Calculated properties

r²SCAN run on Cu-for-Ti substitution at the Σ = 5 (310)[001] symmetric tilt GB in rock-salt-structured TiN, solute swapped for a Ti atom 3.3 Å from the plane of the boundary, one per 0.57 nm² of boundary area (remark: not checked against measurements) finished: segregation energy from a substitutional site in bulk TiN (negative if bound) = -0.16 eV